Calculated properties

Q: What does DFT-r2SCAN give for ZrTaRu2 in P4/mmm?
A: The density ρ is 11.9 g/cm^3.

Q: What does DFT-r2SCAN give for HfO3Sr in No. 167?
A: The density ρ is 7.61 g/cm^3.
Measurements on HfO3Sr (orthorhombic perovskite, Pnma) find a density of 7.6 g/cm³.